Compound	Space group	Case	Functional	Theoretical direct gap E<sub>g</sub>,dir [eV]	measured
Sc4Al3N7	R3m	-	r2SCAN0	3.538	-
tetragonal ordered Hf<sub>0.5</sub>Zr<sub>0.5</sub>SiO<sub>4</sub>	#119	-	GGA-PBEsol	4.817	-
cubic cadmium(II) telluride	-	-	PBE0@PBE	2.013	band gap 1.45 eV (cubic)
SnO2	P42/mnm	on the lattice of IrO2	GGA-PBEsol	2.670	unstrained SnO2 (rutile, P42/mnm): band gap 3.5 eV